Computed values

According to r2SCAN-L, the (11-20) face of Co2VSi3 in R3m (7.5 Å film) (remark: doubtful: it includes the strain energy of another functional's geometry) has a specific surface energy of 2.10 J/m2.
At the GGA-PBEsol level, the (0 0 1) face of CoFe2 in Fmmm (11.9 Å film) shows an electron work function of 4.91 eV.
According to r²SCAN, a substitutional Mg impurity at the Al site in Al6Ge5 in R-3c (1 in 24) has a length of lattice vector a of 11.48 angstrom, a lattice constant c of 11.72 angstrom, an average distance from the impurity site to the 5 nearest atoms of 2.735 angstrom and a volume change per atom of 0.524 %.
At the TPSS level, the (0 1 0) face of CdMgS2 in Pna21 (4.1 Å film) shows an ionization potential (IP) of 6.39 eV.
According to r²SCAN, a neutral vacancy on the Mo sublattice in MoWSi2 in P4mm (32-atom cell, from the pure elements) has a ΔE_f of 3.76 eV.
According to r²SCAN, Al3In5As4Sb4 in R3m has a length of lattice vector a of 4.372 angstrom and a lattice constant c of 85.81 angstrom.
According to SG4, the (100) surface of Ag2GeS2Te in Imm2 (8.3 Å film) (remark: doubtful: it includes the strain energy of another functional's geometry) has a specific surface energy of 0.24 J/m2.
At the r²SCAN level, the (1 0 0) face of MoVN in P4/nmm (5.8 Å film) shows an electron work function of 3.93 eV.
According to N12, Ti3Ru4Zn in R-3m has a density of states within about 0.2 eV of the Fermi energy of 0.623 states/eV per atom.
According to r2SCAN+rVV10, a nanosheet of SbSe in C2/m (1 layer) (remark: doubtful) has an electron work function of 4.70 eV.
At the r²SCAN level, Sc2PAs in P63/mmc shows a length of lattice vector a of 3.809 angstrom, a lattice constant c of 12.73 angstrom, a calculated density of 4.065 g/cm³, an average nearest-neighbor distance ⟨d_NN⟩ of 2.691 angstrom and a shortest interatomic distance of 2.666 angstrom.
At the r2SCAN+SOC level, a neutral Bi vacancy in Y3As2Bi in P-3m1 (24-atom cell, from the pure elements) (remark: doubtful: it includes the strain energy of another functional's geometry) shows a ΔE_f of 2.64 eV.
At the GGA-PBEsol level, the (101) surface of Ta3IrRh2 in P4/mmm (11.0 Å film) shows an electron work function of 4.42 eV.
At the r²SCAN level, Mn3Si2Te6 in P-31c (remark: not the ground state) shows a calculated energy separation between the highest filled and lowest empty states of 0.175 eV.
At the HSE level, Ti3FeMnO8 in Cm (remark: not the ground state) shows a highest spin magnetic moment among all atomic sites of 4.569 μ_B.
At the HSE level, a substitutional Ge impurity at the P site in MgNa3HP2O8 in P-1 (1 in 6) shows an energy of substitution of 5.88 eV.